Calculated properties

## Ga-Zn-O in the amorphous phase (Ga:Zn at. ratio 1:1), Ga atom (neighbours O at 1.82, 1.82 and 1.87 Å; nearest metal Zn at 2.71 Å; 1.87 Å from the defect) at an O vacancy (charge +1; the missing O was bonded to 2 Ga and 1 Zn; nearest metals Ga at 1.9 Å, Zn at 2.2 Å, Ga at 2.9 Å, Ga at 3.0 Å and Ga at 3.6 Å)
HSE06 on r²SCAN geometries results
remark: not checked against measurements; a learned potential made the glass; this method's Ga and In couplings were 30 to 70% too small in two measured radicals; the isotropic part lacks core polarization; this form is never the stable one in HSE06
Ga-69 isotropic HFCC: 812 MHz
smallest-magnitude principal value of the ⁶⁹Ga hyperfine tensor: 753 MHz
principal value of A(⁶⁹Ga) with the second-largest magnitude: 755 MHz
⁶⁹Ga HFC tensor principal value of greatest magnitude: 927 MHz

## Ga-Zn-O in the amorphous phase (Ga:Zn at. ratio 5:1), Ga atom (neighbours O at 1.84, 1.86 and 1.97 Å; nearest metal Zn at 3.02 Å; 1.81 Å from the defect) with the most spin in its sphere at an O vacancy (charge +1; the missing O was bonded to 2 Ga and 1 Zn; nearest metals Ga at 1.8 Å, Zn at 2.0 Å, Ga at 2.7 Å, Ga at 3.2 Å and Ga at 3.7 Å)
LAK on r²SCAN geometries results
remark: not checked against measurements; a learned potential made the glass; the isotropic part lacks core polarization; this form is never the stable one in HSE06
Ga-69 isotropic HFCC: 2644 MHz
smallest-magnitude principal value of the ⁶⁹Ga hyperfine tensor: 2573 MHz
principal value of A(⁶⁹Ga) with the second-largest magnitude: 2576 MHz
⁶⁹Ga HFC tensor principal value of greatest magnitude: 2785 MHz

## low-density amorphous structure of InGaZnO₄ at 5.24 grams per cubic centimetre, Ga atom (neighbours O at 1.84, 1.84, 1.90 and 1.92 Å; nearest metal Zn at 3.02 Å; 4.48 Å from the defect) at an O vacancy (charge +1; the missing O was bonded to 1 In and 3 Zn; nearest metals In at 1.9 Å, Zn at 2.3 Å, Zn at 2.3 Å, Zn at 2.5 Å and Ga at 3.8 Å)
LAK on r²SCAN geometries results
remark: not checked against measurements; a learned potential made the glass; the isotropic part lacks core polarization; this form is never the stable one in HSE06
Ga-69 isotropic HFCC: 112 MHz
smallest-magnitude principal value of the ⁶⁹Ga hyperfine tensor: 108 MHz
principal value of A(⁶⁹Ga) with the second-largest magnitude: 108 MHz
⁶⁹Ga HFC tensor principal value of greatest magnitude: 119 MHz

## amorphous form of Ga₂O₃, Ga atom (neighbours O at 1.85, 1.85, 1.87 and 1.88 Å; nearest metal Ga at 3.09 Å; 4.12 Å from the defect) at an O vacancy (charge +1; the missing O was bonded to 3 Ga; nearest metals Ga at 1.8 Å, Ga at 2.1 Å, Ga at 3.0 Å, Ga at 3.2 Å and Ga at 3.3 Å)
DFT (r2SCAN) results
remark: not checked against measurements; a learned potential made the glass; this method's Ga and In couplings were 30 to 70% too small in two measured radicals; the isotropic part lacks core polarization; this form is never the stable one in HSE06
Ga-69 isotropic HFCC: 39.7 MHz
smallest-magnitude principal value of the ⁶⁹Ga hyperfine tensor: 38.0 MHz
principal value of A(⁶⁹Ga) with the second-largest magnitude: 38.5 MHz
⁶⁹Ga HFC tensor principal value of greatest magnitude: 42.7 MHz